{"compound": "amorphous Ga-Zn mixed oxide with a molar Ga-to-Zn ratio of 1:2", "system": "Zn atom (bonded to 4 O at 1.84 to 2.17 Å), quenched sample no. 3, free of defects", "method": "HSE06 on r2SCAN geometries", "remark": "such values missed their lab check; a learned potential made the glass", "⁶⁷Zn C_Q [MHz]": -29.8}
{"compound": "amorphous In-Zn oxide (In:Zn = 1:2)", "system": "Zn atom (bonded to 4 O at 1.95 to 2.09 Å), defect-free, quenched sample 3", "method": "HSE06 on r2SCAN geometries", "remark": "such values missed their lab check; a learned potential made the glass", "⁶⁷Zn C_Q [MHz]": 22.4}
{"compound": "amorphous In-Zn mixed oxide with a molar In-to-Zn ratio of 1:5", "system": "Zn atom (bonded to 4 O; 3.11 Å from the defect) at two interstitial H from a split H2 (charge 0; as one H on metal and a hydroxyl; the metals nearest to either H are Zn at 1.7 Å, Zn at 1.7 Å, Zn at 2.3 Å, Zn at 2.4 Å and Zn at 2.6 Å)", "method": "r2SCAN", "remark": "such values missed their lab check; a learned potential made the glass", "⁶⁷Zn C_Q [MHz]": 21.2, "asymmetry parameter of the nuclear quadrupole interaction": 0.56}
{"compound": "amorphous In-Zn mixed oxide with a molar In-to-Zn ratio of 1:3", "system": "Zn atom (with a share of the trapped electrons; neighbours O at 1.98, 1.98 and 2.00 Å; nearest metal In at 2.82 Å; 3.89 Å from the defect) at interstitial H (charge -1; as a hydroxyl; nearest metals Zn at 2.4 Å, Zn at 2.7 Å, Zn at 2.7 Å, In at 2.8 Å and In at 2.9 Å)", "method": "HSE06 on r2SCAN geometries", "remark": "such values missed their lab check; a learned potential made the glass; it may ionize in a larger cell; metals trap two of the electrons, and in HSE06 such forms are almost never as stable as charge +1; includes a lasting rearrangement of the glass", "⁶⁷Zn C_Q [MHz]": 18.8, "asymmetry parameter of the nuclear quadrupole interaction": 0.75}
{"compound": "amorphous Ga-Zn mixed oxide with a molar Ga-to-Zn ratio of 1:5", "system": "Zn atom (bonded to 4 O; 3.18 Å from the defect) at an O vacancy holding one H (charge -1; as H on metal; the missing O was bonded to 2 Ga and 1 Zn; nearest metals Ga at 1.4 Å, Ga at 1.6 Å, Zn at 1.7 Å, Zn at 3.2 Å and Zn at 3.3 Å)", "method": "HSE06 on r2SCAN geometries", "remark": "such values missed their lab check; a learned potential made the glass; it may ionize in a larger cell; metals trap two of the electrons, and in HSE06 such forms are almost never as stable as charge +1", "⁶⁷Zn C_Q [MHz]": 15.6}
{"compound": "amorphous Ga-Zn mixed oxide with a molar Ga-to-Zn ratio of 1:1", "system": "Zn atom (bonded to 4 O; 2.57 Å from the defect) at interstitial H (charge +1; as a hydroxyl; nearest metals Ga at 2.4 Å, Zn at 2.6 Å, Ga at 2.7 Å, Zn at 2.9 Å and Ga at 3.1 Å)", "method": "r2SCAN", "remark": "such values missed their lab check; a learned potential made the glass", "⁶⁷Zn C_Q [MHz]": 7.1, "asymmetry parameter of the nuclear quadrupole interaction": 0.45}
{"compound": "amorphous In-Zn oxide (In:Zn = 1:1)", "system": "Zn atom (bonded to 4 O; 3.62 Å from the defect) at interstitial H (charge -1; as a hydroxyl; nearest metals In at 2.5 Å, In at 2.7 Å, In at 2.8 Å, In at 2.8 Å and In at 3.1 Å)", "method": "r2SCAN", "remark": "such values missed their lab check; a learned potential made the glass; it may ionize in a larger cell; metals trap two of the electrons, and in HSE06 such forms are almost never as stable as charge +1", "⁶⁷Zn C_Q [MHz]": 22.0, "asymmetry parameter of the nuclear quadrupole interaction": 0.53}
{"compound": "amorphous Ga-Zn mixed oxide with a molar Ga-to-Zn ratio of 2:1", "system": "Zn atom (bonded to 4 O; 2.44 Å from the defect) at interstitial H (charge +1; as a hydroxyl; nearest metals Zn at 2.4 Å, Zn at 2.5 Å, Ga at 2.6 Å, Zn at 2.7 Å and Ga at 3.0 Å)", "method": "r2SCAN", "remark": "such values missed their lab check; a learned potential made the glass; includes a lasting rearrangement of the glass", "⁶⁷Zn C_Q [MHz]": 23.3, "asymmetry parameter of the nuclear quadrupole interaction": 0.89}
{"compound": "In-Ga-Zn oxide (amorphous, 1:1:4 metal atomic ratio)", "system": "Zn atom (bonded to 4 O at 1.89 to 2.35 Å), quenched sample no. 6, free of defects", "method": "r2SCAN", "remark": "such values missed their lab check; a learned potential made the glass", "⁶⁷Zn C_Q [MHz]": 34.6, "asymmetry parameter of the nuclear quadrupole interaction": 0.75}
{"compound": "In-Ga-Zn oxide (amorphous, 2:1:3 metal atomic ratio)", "system": "Zn atom (bonded to 4 O; 3.06 Å from the defect) at an O vacancy (charge +2; the missing O was bonded to 1 In and 3 Zn; nearest metals Zn at 1.9 Å, Zn at 2.1 Å, In at 2.5 Å, Zn at 2.6 Å and Zn at 3.1 Å)", "method": "r2SCAN", "remark": "such values missed their lab check; a learned potential made the glass", "⁶⁷Zn C_Q [MHz]": -12.8, "asymmetry parameter of the nuclear quadrupole interaction": 0.84}
{"compound": "In-Ga-Zn oxide (amorphous, 1:3:6 metal atomic ratio)", "system": "Zn atom (bonded to 4 O; 2.98 Å from the defect) at an O vacancy (charge 0; the missing O was bonded to 1 Ga and 3 Zn; nearest metals Ga at 1.6 Å, Zn at 1.7 Å, Zn at 1.8 Å, Zn at 2.7 Å and Zn at 3.0 Å)", "method": "r2SCAN", "remark": "such values missed their lab check; a learned potential made the glass", "⁶⁷Zn C_Q [MHz]": -16.8, "asymmetry parameter of the nuclear quadrupole interaction": 0.29}
{"compound": "a-InGaZnO4 (low density, 5.53 g/cc)", "system": "Zn atom (bonded to 4 O; 2.42 Å from the defect) at interstitial H (charge +1; as a hydroxyl; nearest metals Ga at 2.3 Å, Zn at 2.4 Å, Zn at 2.5 Å, Zn at 2.5 Å and Ga at 2.9 Å)", "method": "r2SCAN", "remark": "such values missed their lab check; a learned potential made the glass", "⁶⁷Zn C_Q [MHz]": -34.3, "asymmetry parameter of the nuclear quadrupole interaction": 0.55}